Calculated properties

[G0W0@r²SCAN + r²SCAN+rVV10 relaxation energies] Al4Sb3As [P-43m], interstitial P, an ordered alloy (remark: a lower state may be missing; the guest may have taken a host atom's site; spin-orbit coupling matters here, and is left out; a charge may not be stable; not converged with the cell's size; not checked against measurements): (3+/+) CTL above the VBM = 0.18 eV